Computed values

| formula | symmetry | functional | total magnetic moment per atom [μB/atom] |
|---|---|---|---|
| CuLi2Rb3F9 | No. 164 | r2SCAN | 0.07 |
| Ni12Fe3Ge | No. 123 | r2SCAN | 1.06 |
| MgScGe | No. 189 | r2SCAN | 0.32 |
| TlCrS2O8 | No. 147 | r2SCAN+U | 0.25 |
| Bi4Rh3Ba2 | No. 69 | r2SCAN+rVV10 | 0.09 |
| ZrCoH3 (zirconium cobalt trihydride) | No. 63 | r2SCAN | 0.00 |
| Ru2NiHf3 | No. 123 | r2SCAN | 0.00 |
| ordered Cs0.5Li0.5AmO2 | No. 63 | r2SCAN | 1.50 |